{"compound": "tetragonal RhPdGa2", "space_group": "P4/mmm", "method": "r2SCAN", "ω_p [eV]": 6.15, "√⟨v_F²⟩ [×10⁵ m/s]": 7.18, "ρ·λ [×10⁻¹⁶ Ω m²]": 11.2, "ħω_p,min [eV]": 5.34, "highest plasma frequency ω_p in any direction [eV]": 7.52, "ρλ along the most favorable axis [×10⁻¹⁶ Ω m²]": 8.68}
{"compound": "orthorhombic LaPdSi2", "space_group": "Cmcm", "method": "r2SCAN", "ω_p [eV]": 4.36, "√⟨v_F²⟩ [×10⁵ m/s]": 6.23, "ρ·λ [×10⁻¹⁶ Ω m²]": 17.4, "ħω_p,min [eV]": 3.36, "highest plasma frequency ω_p in any direction [eV]": 4.87, "ρλ along the most favorable axis [×10⁻¹⁶ Ω m²]": 14.4}
{"compound": "tetragonal MgTi2Mo", "space_group": "P4/mmm", "method": "r2SCAN", "ω_p [eV]": 3.44, "√⟨v_F²⟩ [×10⁵ m/s]": 3.10, "ρ·λ [×10⁻¹⁶ Ω m²]": 13.9, "ħω_p,min [eV]": 3.07, "highest plasma frequency ω_p in any direction [eV]": 3.61, "ρλ along the most favorable axis [×10⁻¹⁶ Ω m²]": 12.6}
{"compound": "monoclinic Co2Pd5Pt4", "space_group": "P2/m", "method": "r2SCAN", "ω_p [eV]": 4.44, "√⟨v_F²⟩ [×10⁵ m/s]": 3.45, "ρ·λ [×10⁻¹⁶ Ω m²]": 10.6, "ħω_p,min [eV]": 3.38, "highest plasma frequency ω_p in any direction [eV]": 5.88, "ρλ along the most favorable axis [×10⁻¹⁶ Ω m²]": 6.27}
{"compound": "monoclinic CaY2Co", "space_group": "C2/m", "method": "r2SCAN", "ω_p [eV]": 1.66, "√⟨v_F²⟩ [×10⁵ m/s]": 2.03, "ρ·λ [×10⁻¹⁶ Ω m²]": 40.0, "ħω_p,min [eV]": 1.25, "highest plasma frequency ω_p in any direction [eV]": 1.99, "ρλ along the most favorable axis [×10⁻¹⁶ Ω m²]": 31.4}
{"compound": "tetragonal TiFe2Al5", "space_group": "I4/mmm", "method": "r2SCAN", "ω_p [eV]": 3.25, "√⟨v_F²⟩ [×10⁵ m/s]": 3.46, "ρ·λ [×10⁻¹⁶ Ω m²]": 20.0, "ħω_p,min [eV]": 2.28, "highest plasma frequency ω_p in any direction [eV]": 3.64, "ρλ along the most favorable axis [×10⁻¹⁶ Ω m²]": 16.6}
{"compound": "hexagonal UPtAl", "space_group": "P-62m", "method": "r2SCAN", "ω_p [eV]": 1.59, "√⟨v_F²⟩ [×10⁵ m/s]": 1.86, "ρ·λ [×10⁻¹⁶ Ω m²]": 39.8, "ħω_p,min [eV]": 1.35, "highest plasma frequency ω_p in any direction [eV]": 1.98, "ρλ along the most favorable axis [×10⁻¹⁶ Ω m²]": 24.3}
{"compound": "Co2Sb3", "space_group": "R-3c", "method": "r2SCAN", "ω_p [eV]": 2.82, "√⟨v_F²⟩ [×10⁵ m/s]": 3.42, "ρ·λ [×10⁻¹⁶ Ω m²]": 23.1, "ħω_p,min [eV]": 2.55, "highest plasma frequency ω_p in any direction [eV]": 2.94, "ρλ along the most favorable axis [×10⁻¹⁶ Ω m²]": 21.8}
{"compound": "LaCoIn", "space_group": "C2/m", "method": "r2SCAN", "ω_p [eV]": 1.94, "√⟨v_F²⟩ [×10⁵ m/s]": 2.54, "ρ·λ [×10⁻¹⁶ Ω m²]": 35.5, "ħω_p,min [eV]": 1.38, "highest plasma frequency ω_p in any direction [eV]": 2.27, "ρλ along the most favorable axis [×10⁻¹⁶ Ω m²]": 26.4}
{"compound": "tetragonal WFeNi2", "space_group": "I4/mmm", "method": "r2SCAN", "ω_p [eV]": 4.12, "√⟨v_F²⟩ [×10⁵ m/s]": 3.45, "ρ·λ [×10⁻¹⁶ Ω m²]": 11.1, "ħω_p,min [eV]": 3.86, "highest plasma frequency ω_p in any direction [eV]": 4.25, "ρλ along the most favorable axis [×10⁻¹⁶ Ω m²]": 10.5}
{"compound": "orthorhombic La3Ni2Pd2Ge4", "space_group": "Immm", "method": "r2SCAN", "ω_p [eV]": 3.26, "√⟨v_F²⟩ [×10⁵ m/s]": 3.59, "ρ·λ [×10⁻¹⁶ Ω m²]": 18.1, "ħω_p,min [eV]": 2.41, "highest plasma frequency ω_p in any direction [eV]": 3.78, "ρλ along the most favorable axis [×10⁻¹⁶ Ω m²]": 12.8}
{"compound": "Ca2Zn2GeSi", "space_group": "P-6m2", "method": "r2SCAN", "ω_p [eV]": 1.37, "√⟨v_F²⟩ [×10⁵ m/s]": 3.49, "ρ·λ [×10⁻¹⁶ Ω m²]": 114, "ħω_p,min [eV]": 1.08, "highest plasma frequency ω_p in any direction [eV]": 1.50, "ρλ along the most favorable axis [×10⁻¹⁶ Ω m²]": 114}